Simulation summary

1. K$_4$AuHCl$_2$ in P2/m: r2SCAN+rVV10 hole effective mass along the b axis 3.3 m_e, m$_h$ at 2° to [001] 12 m_e
2. Zn$_3$Fe$_3$(AsO$_4$)$_4$ in P2$_1$/c: r2SCAN+U hole effective mass along the b axis 28 m_e
3. MgHg$_2$Se$_2$S in Cmc2$_1$: r2SCAN+rVV10 effective hole mass parallel to a 0.52 m_e, hole effective mass along the b axis 1.0 m_e, effective mass of holes in the c direction 1.7 m_e
4. Na$_3$MnSiO$_4$(CO$_3$) in P2$_1$/m: r2SCAN+U hole effective mass along the b axis 4.1 m_e, effective hole mass parallel to a 46 m_e